Simulation summary

Calculations on the band of the C-C stretch of CH3 bonded to C (mixed with the rock of CH3 bonded to C; the higher in wavenumber of 2 such; 3 modes per cell) at the reacting site after the step O-H* + Hf(OiPr)4 → O-Hf(OiPr)3* + iPrOH on (101)-oriented alpha-cristobalite SiO₂ with 4.9 Q3 Si-OH surface sites per nm² (1.6 nm² surface cell) with PBEsol (remark: another conformer than in r2SCAN+rVV10; the product may have lower forms) yield an average length of the stretching bonds of 1.518 Å.